Computed values

an O vacancy near the interfaces of HfO2 over SiO2 on Si(110) (in a-HfO2, 3.5 Å from interface 2, the first SiO2–HfO2 interface, 3-fold Hf-coordinated site) was studied in HSE06 (remark: one site in one model; one charge is only metastable; the glass itself may hold the carrier; the defect moves or rebonds away from this site; a nearby site is lower; a lower state of another sort isn't counted; this method missed its lab check), where its transition level above valence band of Si (+1/0) equals 1.99 eV, its transition level below conduction band of Si (+1/0) equals -0.87 eV, its transition level above valence band of amorphous SiO2 (+1/0) equals 5.71 eV, its transition level below conduction band of amorphous SiO2 (+1/0) equals 1.77 eV, its transition level above valence band of amorphous HfO2 (+1/0) equals 4.74 eV and its transition level below conduction band of amorphous HfO2 (+1/0) equals 0.81 eV.
N-vacancy defect near the interface between Si3N4 and Si(111) (2.9 Å from interface 2 in a-Si3N4, coordinated by 3 Si) was studied in HISS (remark: one site in one model; includes a wider rearrangement of the stack; the same calculation in HSE06 missed its lab check), where its transition level above valence band of Si (+1/-1) equals 0.31 eV.
an O vacancy near the interfaces of Hf0.5Zr0.5O2 over SiO2 on Si(001) (0.1 Å into the amorphous Hf0.5Zr0.5O2 from interface 3, the second interface of SiO2 with Hf0.5Zr0.5O2, at a site bonded to 1 Si + 1 Zr) was studied in HSE06 (remark: one site in one model; a metastable level; a lower structure may be missing; this method missed its lab check), where its transition level above valence band of Si (+2/+1) equals 0.63 eV, its transition level below conduction band of Si (+2/+1) equals 0.50 eV, its transition level above valence band of amorphous Hf0.5Zr0.5O2 (+2/+1) equals 3.91 eV, its transition level below conduction band of amorphous Hf0.5Zr0.5O2 (+2/+1) equals 1.39 eV, its transition level above valence band of amorphous SiO2 (+2/+1) equals 4.49 eV and its transition level below conduction band of amorphous SiO2 (+2/+1) equals 2.98 eV.
Within TASK, H_i close to the Si(110)–SiO2 boundary (0.1 Å deep in the Si from interface 2, bonds to 2 Si at charge +1 vs. 1 Si at charge -1) (remark: one site in one model; a metastable level in HSE06; the same calculation in HSE06 missed its lab check) is found to have a transition level above valence band of Si (0/-1) of 0.35 eV.